Calculated properties

| Crystal | Space group | System | Method | Remark | Surface energy [J/m2] |
|---|---|---|---|---|---|
| Zr5NiSn3(11-20) slab | P6_3/mcm | ISPIN = 1 | DFT (PBEsol) | - | 1.7 |
| Mo3Si4(001) slab | I4/mmm | - | DFT (r2SCAN) | - | 2.4 |
| Mg2BiN | R-3m | (0001) surface | DFT (r2SCAN) | - | 0.8 |
| Sr4Zr3TiO12(100) slab | P-1 | - | DFT (r2SCAN) | - | 1.3 |
| Sr2Cu6As5 | I4/mmm | (001) surface | DFT (r2SCAN) | - | 0.7 |
| K4P3 | Cmcm | (021) surface | DFT (r2SCAN) | may be polar | 0.3 |
| NiOsSb6(10-1) slab | C2/m | ISPIN = 1 | DFT (PBEsol) | - | 0.9 |
| Heusler Ni2HfAl(211) slab | - | ISPIN = 1 | DFT (PBEsol) | - | 2.3 |
| In2SeS2(213) slab | I4_1md | - | r2SCAN+rVV10 | - | 0.6 |
| Cu7Ge(20-1) slab | P2_1/m | - | DFT (r2SCAN) | - | 1.4 |
| MgNiSb2(01-12) slab | P-3m1 | ISPIN = 1 | DFT (r2SCAN) | - | 0.6 |
| Ba2NiSn6(21-30) slab | P-3m1 | ISPIN = 1 | DFT (r2SCAN) | - | 0.4 |